Calculated properties

compound	case	theory	remark	isotropic hyperfine parameter a(⁶⁹Ga) [MHz]	⁶⁹Ga anisotropic hyperfine parameter b (A∥ = a + 2b) [MHz]
hexagonal GaN	(Ge<sub>Ga</sub> + Mn<sub>Ga</sub>) complex, charge +1, spin 2, about C1 symmetry, nucleus: Ga with 4 N at 1.93 to 1.95 Å, 3.21 Å from the atom with the most spin	DFT-HSE06	the isotropic part lacks core polarization	14.9	1.03